PtNi$_{3}$Ge$_{4}$ (Pm, monoclinic) ((100) plane strained biaxially by +0.5%) was studied in PET-OMat-S (machine-learned potential), where its V/N equals 14.6 Å^3/atom.
TaMo$_{3}$S$_{8}$ (Pmm2, orthorhombic) (-2.4% [001] uniaxial strain) was studied in r²SCAN+D3(BJ), where its lattice constant a equals 3.235 Å, its b-axis lattice constant equals 12.23 Å, its unit cell dimension c equals 5.436 Å, its density ρ equals 5.598 g/cm^3, its average nearest-neighbor distance ⟨d$_{NN}$⟩ equals 2.397 Å and its minimum distance from Ta to its nearest neighbors equals 2.425 Å.
Within PBEsol, ThTc$_{2}$Si$_{2}$ (I4/mmm, tetragonal) ((001) plane strained biaxially by +0.8%) is found to have a softest optical mode frequency at q = 0 (negative if unstable) of 91.51 cm^-1.
ordered CsPbBr$_{1.5}$I$_{1.5}$ (Pmm2, orthorhombic) was studied in PET-MAD-S 1.6 (machine-learned potential), where its formation energy from the elements equals -1.45 eV/atom.
Within PET-MAD-S 1.6 (machine-learned potential), NaAsNF (R3m) (remark: without LO-TO splitting) is found to have an ω$_{max}$(Γ) of 585 cm^-1.
Within PBEsol, Ag$_{2}$F$_{3}$ (R$\bar{3}$c, rhombohedral) is found to have a DOS near E$_{F}$ (about ±0.2 eV) of 1.082 states/eV per atom.
Ti2AlN (P63/mmc) was studied in PBE, where its V/N equals 13.2 Å^3/atom.
hexagonal WO3 (P6/mmm) (at 1.5 GPa) was studied in PBEsol (remark: doubtful), where its m$_{h}$* (harmonic average over directions) equals 1.860 m0.